rutile tin dioxide, substitutional Nb on the Sn site complexed with a missing Sn atom (Nb_Sn–v_Sn), charge -2, spin 1/2, about C1 symmetry, nucleus: Sn with 6 O at 2.06 to 2.07 Å, 3.56 Å from the atom with the most spin
functional: PBEsol on HSE06 geometries
remark: the isotropic part lacks core polarization
isotropic component of the tin-119 hyperfine tensor: 35.4 MHz
¹¹⁹Sn dipolar hyperfine coupling T (A∥ = a_iso + 2T): -0.94 MHz